Computed values

luzonite Ga3AlAs4 (P-43m), Cd on Ga's site, an ordered alloy / DD-RSH-CAM / distance from the Cd atom to its nearest neighbour, As (charge -1): 2.58 Å / displacement of the Cd atom from the lattice site (charge -1): 0.01 Å